DFT results

C(0001) (P6₃/mmc)/TeO₂(100) (P4₁2₁2) / r2SCAN+rVV10 (remark: this method failed a lab check: work of separation) / work of separation (WoS) 0.23 J/m2
P4/mbm Hf3Si2(100) on I4/mmm ZrH2(101) / r2SCAN+rVV10 / work of separation (WoS) 2.55 J/m2 / shortest film–substrate distance 2.01 Å / Φ(film) − Φ(substrate) 0.15 eV